Computed values

When interstitial H near the interface of amorphous Al2O3 on amorphous SiO2 (4.3 Å into the amorphous SiO2 from interface 2, bonded to 1 O at charge +1, bonded to 1 Si at charge -1) is calculated with HISS (remark: one site in one model; a metastable level in HSE06; its rebonding leaves an atom further out short of a bond; the H stays a proton, with its electrons on the stack's own atoms; its depth differs with its charge; the same calculation in HSE06 missed its lab check), the transition level above valence band of amorphous Al2O3 (+1/0) is 5.43 eV.